Computed values

GGA-PBEsol gives BeHgCdO3 (space group Imm2) (remark: without LO-TO splitting) a highest optical phonon frequency at Γ of 677 cm-1. DFT-LDA predicts that O1-NiO2 (remark: doubtful: it relaxed to a cell whose proportions differ from the given one's by over 8%; without LO-TO splitting) has a highest optical phonon frequency at Γ of 667 cm-1. GGA-PBEsol predicts that BeZn4SeTe4 (space group Imm2) ((100)-plane biaxial strain: +1.5%) (remark: without LO-TO splitting) has a highest optical phonon frequency at Γ of 460 cm-1. GGA-PBEsol gives B2NAs (space group P-4m2) (at p = 5 GPa) (remark: without LO-TO splitting) a highest optical phonon frequency at Γ of 851 cm-1. MACE-MPA-0 (machine-learned potential) gives CuSn2 (space group Pnnm) (remark: doubtful: it relaxed to a cell whose proportions differ from the given one's by over 8%; without LO-TO splitting) a highest optical phonon frequency at Γ of 188 cm-1. r2SCAN meta-GGA predicts that PtNi5 (space group P-6m2) ((0001)-plane biaxial strain: +0.75%) (remark: doubtful: the run may have ended in a false, metastable or unconverged electronic or spin state; without LO-TO splitting) has a highest optical phonon frequency at Γ of 265 cm-1. PET-OMat-S (machine-learned potential) gives AgCuHgPbTe4 (space group I-4) (on the lattice of AgCuHgGeTe4) (remark: without LO-TO splitting) a highest optical phonon frequency at Γ of 192 cm-1. Stillinger-Weber (force field) predicts that Hg4Se3S (space group Amm2) (-1.5% uniaxial deformation along [010]) (remark: without LO-TO splitting) has a highest optical phonon frequency at Γ of 344 cm-1.